Simulation summary

crystal & symmetry & system & method & remark & result & experiment \\
\hline
cubic Li₃Au₁₃ & No. 229 & - & DFT (r2SCAN) & - & volume 17 Å³ per atom & - \\
tetragonal ScHf₅Si₄ & No. 83 & - & DFT (r2SCAN) & - & volume 18 Å³ per atom & - \\
rhombohedral La₃BiO₆ & No. 148 & non-spin-polarized & DFT (r2SCAN) & - & density 6.61 g/cm³; cohesive energy 6.17 eV/atom & - \\
trigonal Sr₂Bi₂Se₅ & No. 164 & - & r²SCAN+rVV10 & - & lattice thermal conductivity along a at 300 K by the Boltzmann equation in r2SCAN 2.57 W/(m K); lattice thermal conductivity along b at 300 K by the Boltzmann equation in r2SCAN 2.57 W/(m K); lattice thermal conductivity along c at 300 K by the Boltzmann equation in r2SCAN 0.75 W/(m K); free path beyond which half of the heat is carried at 300 K by the Boltzmann equation in r2SCAN 15.4 nm; mean lattice thermal conductivity with one isotope of each element at 300 K by the Boltzmann equation in r2SCAN 1.98 W/(m K); share of the heat-carrying phonons' scattering that is by four-phonon collisions at 300 K by the Boltzmann equation in r2SCAN 8.0 % & - \\
monoclinic KYGeS₄ & No. 4 & - & DD-r²SCANH with spin-orbit coupling & - & excess of the least direct gap over the band gap by DD-r2SCANH 0.05 eV & - \\
orthorhombic Nb₄V₂Si₅ & No. 72 & - & DFT (r2SCAN) & - & formation energy -0.7 eV per atom & - \\
monoclinic Bi₄O₅I₂(100) & No. 14 & - & r²SCAN+rVV10 & - & surface energy 0.3 J/m² & - \\
orthorhombic potassium pentaselenide & No. 19 & - & r²SCAN+rVV10 & - & shear modulus 9 GPa; Young's modulus 22 GPa & - \\
tetragonal YIr₃P & No. 129 & - & DFT (r2SCAN) & - & bulk modulus 224 GPa & - \\
Sr3Ga2As4 & C2/c & - & r²SCAN+rVV10 & - & density 4.86 g/cm³; energy above competing phases -7 meV/atom; cohesive energy 3.74 eV/atom & density = 4.847 g/cm³ (single crystal, 200 K, calculated from X-ray cell) \\
rhombohedral Sr₃Sc₄O₉ & No. 146 & - & DFT (r2SCAN) & - & density 4.45 g/cm³; energy above competing phases 39 meV/atom; cohesive energy 6.45 eV/atom & - \\
AgCd2GaTe4 & Cm & - & Boltzmann equation in r²SCAN+rVV10 & without scattering by electrons & ratio of the best direction's lattice thermal conductivity to the worst's at 300 K by the Boltzmann equation in r2SCAN 1.22; lattice thermal conductivity in its worst direction at 300 K by the Boltzmann equation in r2SCAN 1.17 W/(m K); mean lattice thermal conductivity at 300 K by the Boltzmann equation in r2SCAN 1.28 W/(m K); mean lattice thermal conductivity in r2SCAN with dispersion forces at 300 K in grains of 20 nm 0.608 W/(m K) & - \\
monoclinic rubidium tetratitanate & No. 12 & gap: own, wavelength: 589, thickness: 500 & r²SCAN with independent particles and r²SCANh's gap, where absorption reaches 1 per μm & by direct transitions alone, 0.08 eV above the indirect gap & photon energy at which absorption reaches 1 per μm 4.59 eV & - \\
tetragonal ordered Mg₀.₂Hg₀.₈Te & No. 119 & - & hybrid DFT (HSE06) & - & theoretical least direct gap 0.49 eV; theoretical band gap with spin-orbit coupling 0.20 eV & - \\
orthorhombic LaNi₄Pt & No. 65 & - & DFT (r2SCAN) & - & formation energy -0.4 eV per atom & - \\
tetragonal Hf₄NbN₅ & No. 87 & - & DFT (r2SCAN) & - & density 12.72 g/cm³; energy above competing phases 47 meV/atom; cohesive energy 7.34 eV/atom; states at Fermi level 0.22 per eV per atom & - \\